Simulation summary

compound & space group & system & theory & result \\
\hline
Fe$_{2}$Co$_{3}$Pt & Cmmm & ε$_{biax}$ = +1.6% in the (100) plane, all other strains zero & DFT (PBEsol) & net magnetization 1.83 Bohr magnetons per atom \\
CuCr2O3 & C2/m & on the lattice of CuNi2O3 & DFT (PBEsol) & largest local magnetic moment (spin contribution) 3.302 μ_B \\